cubic intermetallic AuIn2 (Fm-3m, no. 225), [111] axis strained uniaxially by -0.75% by HSE06 hybrid DFT -> D(E) averaged from about 0.2 eV below to about 0.2 eV above EF 0.304 states/eV per atom, average vF 13.74 10⁵ m/s